DFT results

Crystal  Case  Theory  Average distance between the defect B atom and 3 neighboring N atoms [Å]  ⟨d(N–N)⟩ over 2 N neighbors of the defect N [Å]
2H-aluminum nitride  B–N defect pair (B_Al–N_i), Cs geometry, charge q = +2  RPBE at r²SCAN's lattice  1.465  1.421